According to DFT (r2SCAN), Chevrel-type NaMo6S8 has a magnetic moment of 0.00 μB per atom.
According to DFT (r2SCAN), Li2SrCd3 (space group P6/mmm) has a magnetic moment of 0.00 μB per atom.
At the DFT (PBE) level, Li2Pd2Sn (space group R-3m, #166) shows a magnetic moment of 0.00 μB per atom.
At the DFT (r2SCAN) level, La2ThBe3Si3 (space group P63/mcm, #193) shows a magnetic moment of 0.00 μB per atom.
According to DFT (r2SCAN), Ca3Mg3Te2O12 (space group R3) has a magnetic moment of 0.00 μB per atom.
At the vdW-DF3-opt2 level, GeH (space group P63/mmc, #194) shows a magnetic moment of 0.00 μB per atom.
At the DFT (r2SCAN) level, TiNb2Mo (space group F-43m) (remark: the magnetic order is undecided) shows a magnetic moment of 0.00 μB per atom.
At the r²SCAN+rVV10 level, Sr3OI3Cl (space group P21/m, #11) shows a magnetic moment of 0.00 μB per atom.
According to DFT (PBEsol), LiSnAsTe (space group Pmn21) has a magnetic moment of 0.00 μB per atom.
At the r²SCAN+rVV10 level, LiCa2CuSb4 (space group P-4m2, #115) shows a magnetic moment of 0.00 μB per atom.
At the r²SCAN+rVV10 level, Ba5SrC12O12N12 (space group R3, #146) shows a magnetic moment of 0.00 μB per atom.
According to DFT (r2SCAN), ZrTi3As2 (space group I4mm) has a magnetic moment of 0.00 μB per atom.
According to r²SCAN+rVV10, Ba2HgAs2 (space group Pmma, #51) has a magnetic moment of 0.00 μB per atom.
At the r²SCAN+rVV10 level, RbTlI2 (space group P4/mmm) shows a magnetic moment of 0.00 μB per atom.
At the DFT (r2SCAN) level, Tl2Te3 (space group Immm, #71) shows a magnetic moment of 0.00 μB per atom.
According to DFT (r2SCAN), PdCu3Be2 (space group P4/mmm, #123) has a magnetic moment of 0.00 μB per atom.
According to DFT (r2SCAN), Lu3B2N3 (space group Cmmm, #65) has a magnetic moment of 0.00 μB per atom.
At the DFT (r2SCAN) level, Nb4Ni4Si7 (space group I4/mmm, #139) shows a magnetic moment of 0.00 μB per atom.
At the hybrid DFT (HSE06) level, BeGeN2 (space group P-4m2, #115) shows a magnetic moment of 0.00 μB per atom.
At the r²SCAN+rVV10 level, NiAs-type VP (space group P63/mmc, #194) shows a magnetic moment of 0.00 μB per atom.
According to DFT (r2SCAN), YPt (space group Pm-3m) has a magnetic moment of 0.00 μB per atom.
At the r²SCAN+rVV10 level, Rb2TiSe3 (space group Cmcm, #63) shows a magnetic moment of 0.00 μB per atom.
At the r²SCAN+rVV10 level, Ba2TiSnO6 (space group Fm-3m) shows a magnetic moment of 0.00 μB per atom.
According to DFT (r2SCAN), Be2In2Te5 (space group C2, #5) has a magnetic moment of 0.00 μB per atom.